Simulation summary

According to PBEsol ΔSCF on r²SCAN+rVV10 geometries, a surface Zr atom (bonded to 6 O, and to O of the adsorbate; 1.3 Å below the adsorbate-free surface's top heavy atom) beside the adsorbed product of the step O-Zr(C5H5)(NMe2)2* + H2O → O-Zr(C5H5)(NMe2)(OH)* + HNMe2 (earlier: ZrCp(NMe2)3 binds at O-H and loses NMe2 as HNMe2) on hydroxylated monoclinic ZrO2(-111) surface (4.5 bridging OH/nm²) (at a coverage of 0.75/nm²) (remark: its lab check passed, but had no case like this; the product may have lower forms; less sure for a transition metal in a compound) has a core-level Zr 3d5/2 binding-energy shift (relative to the substrate's own line) of 0.26 eV.